Calculated properties

YZnSn$_2$ intermetallic (P4/nmm, tetragonal), (100) slab, 4.3 Å thin film
functional: HSEsol
N(E) within ~0.2 eV of E$_F$: 0.629 states/eV per atom